When the third transition state in the aqueous cleavage of the Si-N bond of SiF3-N(CH3)SiH3 (a cluster model of SiCN) by F⁻ (3 further explicit waters, etchant at 1 mol/L, associative path; at this point: 2 H transfers) is calculated with B3LYP-D4/C-PCM, the Si–N_LG distance (LG: leaving group) is 1.904 Å and the magnitude of the imaginary wavenumber is 1113 cm-1.